DFT results

| crystal | system | functional | effective coordination number of Sn | mean bond length of Sn [Å] | effective coordination number of Hf | mean bond length of Hf [Å] | effective coordination number of O | mean bond length of O [Å] |
|---|---|---|---|---|---|---|---|---|
| HfO2:Sn (6.25 cat%) in the monoclinic P21/c phase | Hf30Sn2O64 SQS supercell, one configuration, matched to the polar phase's (001) plane at 0% biaxial strain, own lowest-energy orientation | r2SCAN+rVV10 | 6.6 | 2.115 | 6.7 | 2.126 | 3.4 | 2.125 |